Calculated properties

According to scalar-relativistic r2SCAN, an isolated neutral Xe–La atom pair (lowest electronic state found, unrestricted calculation) has a S² expectation value at an internuclear distance of 0.35 Å of 0.76, a S² expectation value at an internuclear distance of 0.4 Å of 0.75, a S² expectation value at an internuclear distance of 0.45 Å of 0.75, a S² expectation value at an internuclear distance of 0.5 Å of 0.75, a S² expectation value at an internuclear distance of 0.6 Å of 0.75 and a S² expectation value at an internuclear distance of 0.7 Å of 1.76.

According to TASK on r2SCAN geometries, ZnO:Sb (P63mc, [Sb] = 1.2×10²¹ cm⁻³, 2.78% of Zn sites) (non-SOC calculation, ordered array of charge-neutral dopants, undoped r2SCAN cell parameters, dopant point group 3m) (remark: not checked against measurements; another form is close in energy, and other methods may prefer it; one dopant per cell can't show mixed charge states) has a free-electron count per dopant of 1.

At the transition-state theory on r2SCAN+rVV10 level, tricarbonyl(trimethylenemethane)ruthenium adsorbed on a full inhibitor layer of butanethiol (bound by BuSH → C4H9* + S* + ½ H2; 2.7 per nm²) on bare W(110) (1.48 nm² cell, gas at 10 Pa) (remark: not checked against measurements; with estimated vibrations) shows a log10 of the equilibrium fractional coverage by the intact molecule at 250 °C, ignoring reactions of -8.7.

According to ωB97M-V//ωB97X-D3(BJ), the gas-phase dissociative electron attachment e⁻ + SnMe2(OH) → SnMe2⁻ + OH (remark: not checked against measurements) has a minimum energy thermochemically required for the reaction at 0 K of 2.10 eV.

At the harmonic transition-state theory on RPBE//rev-vdW-DF2 level, the reaction SiH(CH3)3* → Si(CH3)3* + H* on Ir(111) precovered with 11.6 F per nm² (1.03 nm² cell) (remark: any barrier to entering the layer is left out; may be too fast, as any rise to the separated fragments isn't counted) shows a log10 γ (reaction probability per gas-phase collision with the surface, no blocking by the layer, 300 °C) of -5.3.

At the r2SCAN+rVV10 level, B in an interstitial position in 2H-MoS$_2$ shows a nearest-neighbour distance d$_{NN}$ of B (neighbour: S), charge +3 of 1.97 angstrom, a nearest-neighbour distance d$_{NN}$ of B (neighbour: S), charge +2 of 1.92 angstrom, a nearest-neighbour distance d$_{NN}$ of B (neighbour: S), charge -1 of 1.71 angstrom and a nearest-neighbour distance d$_{NN}$ of B (neighbour: S), charge -2 of 1.72 angstrom.

According to RPBE ΔSCF on r2SCAN+rVV10 geometries, a surface Mo atom (bonded to O and 10 Mo, and to O of the adsorbate; 1.1 Å below the adsorbate-free surface's top heavy atom; one of 2 alike) beside reacted SiMe3(OEt) (split into C3H9Si (on O) and C2H5O (on Mo)) on Mo(110) slab with a p(2×1) array of O adatoms in threefold-coordinated hollows (½ monolayer) (adsorbate coverage of 0.89 per nm²) (remark: its lab check passed, but had no case like this; other products may be lower) has an E$_B$(Mo 3d5/2) (E$_F$ = 0, calibrated to one experimental line) of 228.10 eV and a molybdenum 3d5/2 core-electron binding energy shift (ΔCEBE) from the same level in the substrate of 0.21 eV.

According to rev-vdW-DF2, an ordered monolayer of the phosphonic acid C8H19O3P (R-PO(OH)2 → RPO3H* + ½ H2, R = octyl) on clean Ag(111) single-crystal surface (remark: not checked against measurements; a small difference, which magnifies errors) has a ΔE$_{rxn}$ per additional molecule for a coverage change from 3.47 to 3.97 nm⁻² (exothermic if negative) of -2.1 eV and a ΔE$_{rxn}$ per additional molecule for a coverage change from 3.97 to 4.63 nm⁻² (exothermic if negative) of -1.1 eV.